DFT results

tetragonal HfIr₄Zn₂Sn (P4/mmm) by DFT (r2SCAN) => ρλ figure of merit along the worst transport axis 29.1 ×10⁻¹⁶ Ω m²
tetragonal CaIn (I4/mmm) by DFT (r2SCAN) => ρλ figure of merit along the worst transport axis 40.5 ×10⁻¹⁶ Ω m²
hexagonal CoZn₁₅ (P6̄m2) by DFT (r2SCAN) => ρλ figure of merit along the worst transport axis 14.8 ×10⁻¹⁶ Ω m², degree of spin polarization of the current 43 %
YTiAs (P4/nmm) by DFT (r2SCAN) => ρλ figure of merit along the worst transport axis 48.4 ×10⁻¹⁶ Ω m², degree of spin polarization of the current 27 %